First-principles data

Within RPBE-D3//r2SCAN+rVV10, WF6 adsorbed on α-cristobalite SiO2(101) with 4.9 single silanols per nm² (coverage 0.61 per nm², intact) (remark: the same calculation in r2SCAN+rVV10 missed its lab check) is found to have an adsorbate binding energy E$_{b}$ (more negative = stronger binding) of -0.31 eV.
Within HSE06 (relaxed in HSE06), an O vacancy in amorphous InGaZnO4 (cooled at 3 K/ps) (168-atom sample no. 8, Fermi level at the conduction band minimum, against ½O2) (remark: a learned potential made the glass; not checked against measurements) is found to have a formation energy of the most favorable site in the 0 charge state of 2.59 eV.
The reaction AlMe2(OiPr) → AlMe(OiPr)* + Me* (AlMe2(OiPr) = isopropoxodimethylaluminium) at a full inhibitor layer of butanethiol (bound by BuSH → C4H9S* + ½ H2; 5.7 per nm²), less one molecule per cell, on clean Ru(0001) surface (in-plane cell area 1.57 nm²) was studied in optB88-vdW//r2SCAN+rVV10 (remark: not checked against measurements), where its reaction energy with the products still adsorbed, referenced to the separated reactants equals -1.19 eV.
Within r2SCAN ΔSCF, F in an interstitial position (F$_\text{i}$) in diamond cubic elemental silicon [Fd$\bar{3}$m, no. 227] (charge -1, atom: Si with 4 Si at 2.35 to 2.37 Å and 1 F at 2.75 Å, 2.8 Å from the defect) (remark: such values missed their lab check; one k-point can split like atoms by about 0.3 eV; the frozen core may make Si's shifts 10 to 20% too large) is found to have a ΔBE(Si 2p) vs. defect-free bulk of -0.45 eV, an initial-state Si 2p binding-energy shift with respect to the pristine crystal of -0.44 eV and a final-state contribution to the Si 2p core-level shift relative to the perfect crystal of -0.01 eV.